According to HSE06-D3(BJ) on r²SCAN+rVV10 geometries, one Si atom on free-standing graphene with a trivacancy (remark: r2SCAN+rVV10 missed the one such barrier measured; bonds of the sheet break open; the top is no saddle, but the path's highest minimum; partly strain, at r2SCAN+rVV10's lattice constant) has an energy of the penetration transition state with respect to the isolated atom of -8.35 eV and a penetration TS energy referenced to an adatom on the defect-free sheet of -7.81 eV. At the r²SCAN+rVV10 level, an adsorbed Au monomer at a type-B step (triangular microfacet) on Zn(0001) (remark: this method missed its lab check on metal adatoms; one such structure, met by chance) shows a ΔE_ads relative to the free atom, after incorporation into or rearrangement of the surface of -3.820 eV. At the PBEsol on r²SCAN geometries level, Pt_Zr substitutional defect in amorphous Ru50Zr50 (mean value over the sites sampled) (remark: not checked against measurements; a learned potential made the glass; some hops end in hardly any well; only 1 site gave a value; sites were chosen for an easy hop of the host's atom) shows a vacancy-mediated migration barrier into an adjacent Zr vacancy of 0.47 eV. At the HSE06 level, an O vacancy in the interfacial region of orthorhombic HfO2(100) on amorphous SiO2 (1.9 Å from interface 1 in a-SiO2, coordinated by 2 Si) (remark: one site in one model; a metastable level; this method missed its lab check) shows a CTL (+1/0) relative to the o-HfO2 VBM of 0.45 eV, a (+1/0) transition level below the conduction band minimum of orthorhombic HfO2 of 5.58 eV, a thermodynamic charge-state transition energy (+1/0) measured from the valence band top of amorphous SiO2 of 0.98 eV and a trap level (+1/0) below EC of a-SiO2 of 6.49 eV. According to r²SCAN+rVV10, the reaction O-W(NtBu)2(NMe2)* + O3 → O-W(NtBu)2(NMeCH2-OOOH)* (oxidant's insertion; following O-H* + W(NtBu)2(NMe2)2 → O-W(NtBu)2(NMe2)* + HNMe2; the grafted W is bonded to one O of the surface) on α-cristobalite SiO2(101) with 4.9 Q3 silanols (single Si-OH) per nm² (lateral cell area of 1.63 nm²) (remark: not checked against measurements) has an energy change on going from the separated reactants to the product of -2.05 eV and an E_rxn at the most stable site found (product vs. separated reactants) of -2.57 eV. At the r2SCAN level, diffusion of interstitial O in Ti3SiC2 in P63/mmc (at the rate-limiting saddle point for three-dimensional migration, O adjacent to 1 C and 4 Ti, while at equilibrium O replaces one C and pushes it off its site) (remark: rough, from a coarse k-mesh) shows a V_rel of 10.9 Å³. At the ωB97M-V/SMD//B3LYP-D4 level, the first transition state in the aqueous cleavage of the Ga-O bond of Ga(OH)2(H2O)-OIn(OH)2(H2O) (a cluster model of an oxide of In, Ga, Zn or Sn, such as IGZO or ITO) by HF with H3O⁺ (3 further explicit waters, etchant at 1 mol/L, its parts already together, a path on which the metal first binds the new group; at this point: Ga-F forms) shows a Ga-O Wiberg bond order (bond to the leaving group) of 0.48 and a Wiberg bond index of the forming Ga–F bond of 0.17. According to r²SCAN with HSE06 band edges, Be on Zn's site in MgZn3Se4 in P-43m (an ordered alloy, with the pure elements as reservoirs) (remark: not checked against measurements) has a defect formation energy at mid-gap of 0.05 eV and a defect charge state q (EF at midgap) of 0.00 e. At the PBE0-D3(BJ)//ωB97X-D3(BJ) level, the product complex of the gas-phase abstraction Ru(PhEt)(chd) + F → Ru(cyclo[CH2CHCHCHCHCH])(PhEt) + HF (doublet; PhEt: ethylbenzene, chd: 1,3-cyclohexadiene) (remark: not checked against measurements) shows a relative enthalpy ΔH at 298 K (isolated reactants taken as zero) of -232.5 kJ/mol. According to DD-RSH-CAM, a Pd interstitial (Pd_i) in α-As2Te3 has a d_min(Pd–As), q = +1 of 2.47 Å and a d_min(Pd–As), q = 0 of 2.46 Å. At the r²SCAN molecular dynamics level, one impact of a neutral 25 eV Xe atom on bare Si(100), with buckled dimers (p(2×2)) (incident along the normal, aimed at a point 0.1 Å from the highest Si atom, on a line that passes 0.10 Å from Si at the top and 1.82 Å from Si 1.4 Å below the top, slab at 0 K, depths below the host's highest atom, negative above it) (remark: one trajectory, not a mean) shows a kinetic energy (KE) of the substrate atoms at a simulation time of 1.3 fs of 0.00 eV, a kinetic energy (KE) of the substrate atoms at a simulation time of 11.6 fs of 0.00 eV, a kinetic energy (KE) of the substrate atoms at a simulation time of 22.4 fs of 0.02 eV, a kinetic energy (KE) of the substrate atoms at a simulation time of 33.4 fs of 0.35 eV, a kinetic energy (KE) of the substrate atoms at a simulation time of 45.1 fs of 3.29 eV and a kinetic energy (KE) of the substrate atoms at a simulation time of 47.6 fs of 4.71 eV. According to PBEsol on HSE06 geometries, a Zn–Zn defect pair (ZnIn–ZnIn) in cubic In2O3 (charge -1, spin 1/2, on the In site with 6 O at a mean 2.18 Å and the In site with 6 O at a mean 2.19 Å, about C1 symmetry, nucleus: Zn with 5 O at 2.05 to 2.16 Å, part of the defect, 2.58 Å from the atom with the most spin) (remark: this charge is never the stable one) has a zinc-67 nuclear quadrupole coupling constant (NQCC) of 17.4 MHz and an atomic spin population (Voronoi partitioning) of 0.016 electrons. At the r2SCAN level, a Ga atom (bonded to 5 O; to 6 O without the defect; 2.31 Å from the defect) at an O vacancy holding one H (charge -1; as H on metal; the missing O was bonded to 2 In and 2 Ga; nearest metals In at 1.6 Å, In at 2.1 Å, Ga at 2.2 Å, Ga at 2.3 Å and Zn at 3.4 Å) in a-InGaZnO (In:Ga:Zn = 2:3:1) (remark: such values missed their lab check; a learned potential made the glass; metals trap two of the electrons, and in HSE06 such forms are almost never as stable as charge +1) shows a ⁷¹Ga NMR quadrupolar coupling parameter C_Q of 17.2 MHz and a quadrupolar asymmetry parameter ηQ of 0.43. According to r²SCAN on HSE06 geometries, W replacing Hf (WHf) in ZrHfO4 in Pc (polar orthorhombic phase, Hf and Zr in alternate (001) planes, charge -2, spin 1, about C1 symmetry, nucleus: Zr with 7 O at 2.06 to 2.33 Å and 1 W at 2.87 Å, 2.87 Å from the atom with the most spin) (remark: hardly checked against measurements for such a metal; this charge is never the stable one; the isotropic part lacks core polarization; in a test radical the isotropic part was over 25% off the all-electron value) has an axial hyperfine parameter b of ⁹¹Zr (defined by A∥ = a + 2b) of 1.36 MHz. At the r2SCAN level, an O atom (bonded to 2 In and 1 Ga; 2.99 Å from the defect) at an O vacancy holding one H (charge +1; as H on metal; the missing O was bonded to 2 In and 1 Ga; nearest metals Ga at 1.9 Å, In at 2.1 Å, In at 2.2 Å, In at 3.4 Å and In at 3.6 Å) in In-Ga-O in the amorphous phase (In:Ga at. ratio 2:1) (remark: such values missed their lab check; a learned potential made the glass) shows a ¹⁷O C_Q of -6.26 MHz and a quadrupolar asymmetry parameter ηQ of 0.74. According to HSE06 on r²SCAN geometries, a Ga atom (bonded to 4 O at 1.79 to 1.88 Å) in Ga-Zn-O in the amorphous phase (Ga:Zn at. ratio 5:1) (defect-free, melt-quenched sample 3) (remark: such values missed their lab check; a learned potential made the glass) has a ⁷¹Ga NMR quadrupolar coupling parameter C_Q of 15.2 MHz. According to rev-vdW-DF2, Cu(CH3C(CH2)CH3) adsorbed on Al/Cu-terminated η2-CuAl(001) (axes b < c < a) (remark: this method missed its lab check) has a formation energy relative to Cu(s), CH4(g) and H2(g) of 2.80 eV. According to r²SCAN+rVV10//rev-vdW-DF2, the reaction Rh(EtCp)(cod)* → Rh(EtCp)* + cod* on Rh(111) precovered with 10.2 H per nm² (1.57 nm² cell, cod: 1,5-cyclooctadiene) (remark: the same calculation in rev-vdW-DF2 missed its lab check on clean surfaces' barriers; any barrier to entering the layer is left out; DFT didn't follow the whole path; the slab's lower magnetic state isn't used) has a transition-state energy referenced to the vapor-phase reactant of -0.28 eV. At the HSE06 level, a Te–vacancy defect pair (TeAs–VGa) in zinc blende GaAs in F-43m (minimum-energy configuration at every charge state) (remark: it may have changed its form) shows a (-1/-2) transition level above the valence band maximum under -2% biaxial (001) in-plane strain, for the lowest-energy orientation of 0.466 eV. According to LAK on r²SCAN geometries, an O atom (bonded to 2 In and 2 Ga; 3.18 Å from the defect) at an O vacancy holding one H (charge -1; as H on metal; the missing O was bonded to 3 Ga; nearest metals Ga at 1.6 Å, In at 2.2 Å, Ga at 2.3 Å, Ga at 2.9 Å and Ga at 3.4 Å) in In-Ga-O in the amorphous phase (In:Ga at. ratio 1:2) (remark: such values missed their lab check; a learned potential made the glass; metals trap two of the electrons, and in HSE06 such forms are almost never as stable as charge +1) has a ¹⁷O C_Q of 1.57 MHz. At the DD-PBE0 on HSE06 geometries level, a Ge–Zn defect pair (GeAl–ZnAl) in sapphire (Al2O3) (charge -1, spin 1/2, about C3 symmetry, nucleus: Al with 6 O at 1.85 to 2.00 Å, 3.56 Å from the atom with the most spin, mean of 3 alike) (remark: this charge is never the stable one) shows a ²⁷Al nuclear quadrupole coupling constant (NQCC) of -3.98 MHz and an atomic spin population (Voronoi partitioning) of 0.002 electrons. According to DD-r²SCAN, S on O's site next to Sr on Hf's site in monoclinic HfO2 in P21/c (in its lowest form at each charge) (remark: not checked against measurements) has a lowest principal value of the force dipole tensor at defect charge q = 0 (positive when it dilates the crystal) of 10.8 eV, a second-largest principal component of the elastic dipole tensor for charge state 0 (positive if the defect expands the lattice) of 24.3 eV and an elastic dipole tensor, max. principal value (q = 0, > 0 for expansion) of 31.9 eV. At the r²SCAN ΔSCF level, a Ru interstitial (Ru_i) in hexagonal GaN (charge 0, atom: Ru with 3 N at 1.82 to 2.25 Å and 6 Ga at 2.25 to 2.73 Å, part of the defect) (remark: such values missed their lab check, which had only other elements; the ground state's spin is unsure) shows a Ru 3d core-level shift with respect to Ru_Ga in the +1 charge state of -3.10 eV, a Ru 3d initial-state CLS vs. Ru_Ga (q = +1) of -2.97 eV and a final-state contribution to the Ru 3d core-level shift relative to Ru on the Ga site in charge state +1 of -0.13 eV. At the rev-vdW-DF2 on r²SCAN+rVV10 geometries level, one F atom on unsupported monolayer graphene containing a six-atom ring vacancy with substitutional N at its 6 edge sites (at the penetration transition state) shows a total spin moment Ms of 0.98 μ_B. According to rev-vdW-DF2, AlH(CH3) adsorbed on Al-terminated RuAl(100) precovered with 2.5 (EtCp) per nm² (1.61 nm² cell) (remark: the layer rearranges into a higher form than its reference, and a lower one may exist; the search may have missed a lower arrangement of the layer) has a shortest adsorbate-surface Al-Al bond length of 2.56 Å, a shortest adsorbate-to-substrate Al–Ru bond distance of 2.60 Å, a shortest adsorbate-to-substrate H–Al bond distance of 1.74 Å, a d_Al–C of the adsorbed species of 2.03 Å, a d_C–H of the adsorbed species of 1.10 Å and a d_Al–H of the adsorbed species of 1.76 Å. At the PBEsol level, a 4-atom In cluster on bare β-Si3N4(0001) (non-reacted adsorption configuration) (remark: the same calculation in r2SCAN+rVV10 missed its lab check; the surface is metastable, as it has a lower form) shows a heaped or upright minus flat-lying energy difference of 0.69 eV. According to LDA, an antiparallel MgBr2/GaSe heterobilayer with AbbA BaC stacking (MgBr2 on top) (stacking written from the bottom layer up, anion sites capitalized, lattice mismatch fully accommodated by strain) (remark: not checked against measurements) has an energy of the valence band top measured from the vacuum level above of -5.825 eV and a CBM energy referenced to the top-surface vacuum level of -3.818 eV. According to transition-state theory on RPBE with r²SCAN+rVV10's prefactor, a single Cu adatom on the Al(111) surface alloy with 25 at.% Ta in the outermost layer (remark: not checked against measurements; the adatom is metastable, as it's lower once it enters or rearranges the surface; the added element's arrangement is assumed) has a jump rate per path along the easiest diffusion direction at 25 °C of 4.4e+07 s⁻¹, a jump rate per path along the easiest diffusion direction at 100 °C of 3.7e+08 s⁻¹, a jump rate per path along the easiest diffusion direction at 250 °C of 4.1e+09 s⁻¹ and a jump rate per path along the easiest diffusion direction at 400 °C of 1.6e+10 s⁻¹. According to r²SCAN+rVV10, α-In2Se3-structured In2S3 bilayer, back to back with the fourfold sides outermost, AbBcA BaCcB → AbBcA CbAaC sliding (biaxially strained by +4%, stacking written from the bottom layer up, anion sites capitalized) (remark: not checked against measurements) has a formation energy of a shear domain wall within the FK model of 0.785 eV/nm, a tensile domain wall energy (Frenkel-Kontorova model) of 1.411 eV/nm and a tensile soliton width (Frenkel-Kontorova model) of 5.11 nm. At the ωB97M-V/SMD//B3LYP-D4 level, the first transition state in the aqueous oxidation of the Si-H bond of Si(SiH3)2(OH)-H (a cluster model of silicon) by H2O2 with NH3 (3 further explicit waters, etchant at 1 mol/L, its parts already together, multistep oxidation; at this point: Si-O forms and H transfer) shows a Si-H Wiberg bond order (bond to the leaving group) of 0.90, a central Si atomic charge (IAO) of 0.69 e, a leaving H atom charge (IAO) of -0.17 e and a Wiberg bond index of the forming Si–O bond of 0.10. At the r2SCAN level, a Ga atom (bonded to 4 O; 2.12 Å from the defect) at an O vacancy (charge +2; the missing O was bonded to 2 Ga and 1 Zn; nearest metals Ga at 1.9 Å, Ga at 2.1 Å, Zn at 2.5 Å, Ga at 3.4 Å and Ga at 3.5 Å) in amorphous Ga-Zn oxide (Ga:Zn = 2:1) (remark: such values missed their lab check; a learned potential made the glass) shows a ⁷¹Ga NMR quadrupolar coupling parameter C_Q of -24.2 MHz and a quadrupolar asymmetry parameter ηQ of 0.87. At the PBE0-D3(BJ)//ωB97X-D3(BJ) level, the gas-phase dissociative ionization e⁻ + Ir(NMe2) → Ir + NMe2⁺ (rearranged) + 2 e⁻ (remark: not checked against measurements) shows a reaction threshold energy from thermochemistry at 0 K of 8.61 eV.